wurtzite gallium nitride (#186), P_N–F_i pair, net spin 0 μB at charge +1 and 1 μB at charge 0 by r2SCAN (remark: one charge is never the lowest (negative U); one vibration describes it poorly; such barriers missed their lab check, and real ones can be far lower) → classical activation energy for electron capture at charge +1, from the CC diagram 0.13 eV, ΔE_b for hole capture, q = 0 (classical, from potential energy curves along the configuration coordinate) 0.03 eV
monoclinic gallium oxide, Re_Ga, on the Ga site with 6 O neighbours at a mean 2.00 Å, net spin 2 μB at charge +2 and 3 μB at charge +1 by r2SCAN (remark: the host also self-traps holes; from an extrapolated curve; such barriers missed their lab check, and real ones can be far lower) → ΔE_b for hole capture, q = +1 (classical, from potential energy curves along the configuration coordinate) 0.02 eV
rutile (titanium dioxide), Pt_Ti, net spin 1 μB at charge -1 and 0 μB at charge -2 by HSE06 (remark: the spin is unsure; depends on the cell's size; such barriers missed their lab check, and real ones can be far lower) → classical activation energy for electron capture at charge -1, from the CC diagram 0.01 eV, Marcus barrier height for electron trapping at the defect with charge -1 0.01 eV
monoclinic hafnium oxide, Vac_Hf–H_i pair, net spin 1 μB at charge 0 and 0 μB at charge -1 by HISS (remark: such barriers missed their lab check, and real ones can be far lower) → classical activation energy for electron capture at charge 0, from the CC diagram 1.18 eV, Marcus barrier height for electron trapping at the defect with charge 0 1.04 eV
cubic yttrium oxide, Bi_Y, on the Y site with 6 O neighbours at a mean 2.28 Å, net spin 1 μB at charge +1 and 0 μB at charge 0 by HISS (remark: one charge is never the lowest (negative U); the host also self-traps holes; such barriers missed their lab check, and real ones can be far lower) → ΔE_b for hole capture, q = 0 (classical, from potential energy curves along the configuration coordinate) 0.31 eV, activation barrier for capture of a hole at charge 0, Marcus model 0.21 eV
quartz (silica) (#154), F_O–Hf_Si pair, net spin 0 μB at charge +1 and 1 μB at charge 0, in a metastable form at charge +1 by HISS (remark: it has rearranged away from the named sites; one charge is never the lowest (negative U); the carrier changes its orbital on the way; one vibration describes it poorly; such barriers missed their lab check, and real ones can be far lower) → ΔE_b for hole capture, q = 0 (classical, from potential energy curves along the configuration coordinate) 0.84 eV, activation barrier for capture of a hole at charge 0, Marcus model 0.77 eV
C (Fd-3m), Li on C's site, net spin 1 μB at charge -2 and 0 μB at charge -3 by HSE06 (remark: an unsure charge correction; such barriers missed their lab check, and real ones can be far lower) → classical activation energy for electron capture at charge -2, from the CC diagram 0.40 eV, Marcus barrier height for electron trapping at the defect with charge -2 0.65 eV
h-boron nitride, N_B, net spin 0 μB at charge +2 and 1 μB at charge +1 by HSE06 (remark: such barriers missed their lab check, and real ones can be far lower) → ΔE_b for hole capture, q = +1 (classical, from potential energy curves along the configuration coordinate) 0.03 eV, activation barrier for capture of a hole at charge +1, Marcus model 0.03 eV
tungstenite (tungsten disulfide) (#194), C_S, net spin 0 μB at charge 0 and 1 μB at charge -1 by HSE06 (remark: from an extrapolated curve; such barriers missed their lab check, and real ones can be far lower) → classical activation energy for electron capture at charge 0, from the CC diagram 0.79 eV, ΔE_b for hole capture, q = -1 (classical, from potential energy curves along the configuration coordinate) 0.84 eV
diamond-cubic germanium, C_Ge–C_Ge pair, net spin 1 μB at charge -1 and 0 μB at charge -2 by r2SCAN (remark: the spin is unsure; the pair isn't bound at some charges; one charge would lose its carrier to a band; from an extrapolated curve; such barriers missed their lab check, and real ones can be far lower) → ΔE_b for hole capture, q = -2 (classical, from potential energy curves along the configuration coordinate) 0.78 eV
hexagonal lanthanum oxide (#164), Ti_La, net spin 1 μB at charge 0 and 0 μB at charge -1, in a metastable form at charge 0 by DD-r2SCAN (remark: the spin is unsure; a lower electronic state was found; one vibration describes it poorly; such barriers missed their lab check, and real ones can be far lower) → classical activation energy for electron capture at charge 0, from the CC diagram 0.13 eV, Marcus barrier height for electron trapping at the defect with charge 0 0.04 eV
diamond cubic silicon (#227), In_Si–Te_Si pair, net spin 0 μB at charge +1 and 1 μB at charge 0 by r2SCAN (remark: depends on the cell's size; such barriers missed their lab check, and real ones can be far lower) → classical activation energy for electron capture at charge +1, from the CC diagram 0.02 eV, Marcus barrier height for electron trapping at the defect with charge +1 0.01 eV
beta-Si3N4 (P63/m), B on Si's site next to O on N's site, on the N site with 3 Si neighbours at a mean 1.74 Å, net spin 1 μB at charge -1 and 0 μB at charge -2, in a metastable form at charge -1 by HSE06 (remark: one charge is never the lowest (negative U); the pair isn't bound at some charges; from an extrapolated curve; such barriers missed their lab check, and real ones can be far lower) → ΔE_b for hole capture, q = -2 (classical, from potential energy curves along the configuration coordinate) 1.29 eV
cubic aluminum arsenide, H_i, net spin 1 μB at charge 0 and 0 μB at charge -1 by r2SCAN (remark: one charge is never the lowest (negative U); from an extrapolated curve; such barriers missed their lab check, and real ones can be far lower) → classical activation energy for electron capture at charge 0, from the CC diagram 0.13 eV, Marcus barrier height for electron trapping at the defect with charge 0 0.19 eV, ΔE_b for hole capture, q = -1 (classical, from potential energy curves along the configuration coordinate) 0.05 eV, activation barrier for capture of a hole at charge -1, Marcus model 0.07 eV
α-alumina, F_O–Vac_O pair, net spin 1 μB at charge 0 and 0 μB at charge -1 by HSE06 (remark: such barriers missed their lab check, and real ones can be far lower) → classical activation energy for electron capture at charge 0, from the CC diagram 0.01 eV, Marcus barrier height for electron trapping at the defect with charge 0 0.01 eV
cubic gallium arsenide, Ga_As, net spin 1 μB at charge -1 and 0 μB at charge -2 by HSE06 (remark: such barriers missed their lab check, and real ones can be far lower) → classical activation energy for electron capture at charge -1, from the CC diagram 0.10 eV, Marcus barrier height for electron trapping at the defect with charge -1 0.16 eV, activation barrier for capture of a hole at charge -2, Marcus model 0.30 eV